{"formula": "potassium sodium niobium sulfide KNaNb2S6", "sg": "Cm, no. 8", "xc": "MACE-MPA-0 (machine-learned potential)", "bulk modulus [GPa]": 35}
{"formula": "Y3Pd2Al7 intermetallic", "sg": "R-3m, no. 166", "case": "[0001] axis strained uniaxially by +1%", "xc": "GGA-PBEsol", "density of states within about 0.4 eV of the Fermi level [states/eV per atom]": 0.488, "energy relative to the unstrained cell [meV/atom]": 0.844, "uniaxial stress, positive in tension [GPa]": 1.636}
{"formula": "magnesium aluminum titanium oxide MgAl2TiO6", "sg": "P-3m1, no. 164", "case": "constrained to the MgAl2ZrO6 lattice", "xc": "HSE", "calculated smallest direct gap [eV]": 1.428}
{"formula": "Heusler AuAgZn2", "xc": "HSE", "elastic constant C44 [GPa]": 61.98, "Poisson's ratio (Hill average)": 0.381}
{"formula": "W8Re intermetallic", "sg": "I4/mmm, no. 139", "xc": "PET-OMat-S (machine-learned potential)", "shear modulus (Hill average) [GPa]": 144.3, "Young's modulus (Hill average) [GPa]": 372.5, "elastic constant C11 [GPa]": 484.5, "elastic constant C12 [GPa]": 201.4, "elastic constant C13 [GPa]": 203.1, "elastic constant C33 [GPa]": 483.4}
{"formula": "manganese cobalt germanide Mn2Co3Ge", "sg": "P-3m1, no. 164", "case": "under an applied pressure of 6 GPa", "xc": "r²SCAN", "elastic constant C13 [GPa]": 122.7, "elastic constant C33 [GPa]": 466.0, "elastic constant C44 [GPa]": 106.7, "largest spin moment on one atom [μB]": 3.129, "Poisson's ratio (Hill average)": 0.278, "longitudinal speed of sound in a polycrystal [km/s]": 6.750}
{"formula": "Ba2CuFeO3S", "sg": "P4/nmm, no. 129", "case": "-2.4% (100) biaxial strain", "xc": "GGA-PBEsol", "volume [Å³/atom]": 15.5}
{"formula": "strontium manganese bismuth oxide Sr3MnBi2O9", "sg": "P-3m1, no. 164", "xc": "GGA-PBEsol", "density of states within about 0.4 eV of the Fermi level [states/eV per atom]": 0.091, "spin polarisation near the Fermi level [%]": 9.71, "largest spin moment on one atom [μB]": 2.665}
{"formula": "TiWMoCo", "sg": "Imm2", "xc": "PBEsol+SOC", "density of states within about 0.2 eV of the Fermi level [states/eV per atom]": 0.975, "largest spin moment on one atom [μB]": 1.100, "largest orbital moment on one atom, in size [μB]": 0.053}
{"formula": "PbPdSe2O6", "sg": "C2/c, no. 15", "xc": "GGA-PBEsol", "formation energy [eV/atom]": -0.91}
{"formula": "TaMnPd6 intermetallic", "sg": "P4/mmm, no. 123", "xc": "GGA-PBEsol", "elastic constant C13 [GPa]": 158.1, "elastic constant C33 [GPa]": 281.2, "elastic constant C44 [GPa]": 119.5, "largest spin moment on one atom [μB]": 3.951, "magnetocrystalline anisotropy (positive for an easy axis) [meV/atom]": 0.004, "magnetocrystalline anisotropy per volume (positive for an easy axis) [MJ/m³]": 0.044}
{"formula": "Ta2Mn4GeSi", "sg": "P4/mmm, no. 123", "xc": "GGA-PBEsol", "calculated band gap [eV]": 0.00}
{"formula": "Cs2TlCl5", "sg": "I4mm", "xc": "LDA", "hole mass (harmonic mean over directions) [m_e]": 1.603, "shear modulus (Hill average) [GPa]": 5.32, "Young's modulus (Hill average) [GPa]": 14.61, "elastic constant C11 [GPa]": 24.90, "elastic constant C12 [GPa]": 13.79}
{"formula": "In3PAsSb", "sg": "Pm, no. 6", "case": "uniaxial ε_[100] = -3.6%, ε⊥ = 0", "xc": "GGA-PBEsol", "energy relative to the unstrained cell [meV/atom]": 11.12, "uniaxial stress, positive in tension [GPa]": -3.388}
{"formula": "strontium cobalt germanide Sr2CoGe", "sg": "R3m, no. 160", "case": "[0001] axis strained uniaxially by -1%", "xc": "r²SCAN", "density of states within about 0.2 eV of the Fermi level [states/eV per atom]": 1.002, "energy relative to the unstrained cell [meV/atom]": 0.459, "uniaxial stress, positive in tension [GPa]": -0.441}
{"formula": "AlBPSb", "sg": "Pm, no. 6", "case": "-2% (001) biaxial strain", "xc": "HSE", "remark": "doubtful: the k-mesh, or the interpolation on it, may be too coarse", "density of states within about 0.2 eV of the Fermi level [states/eV per atom]": 0.106}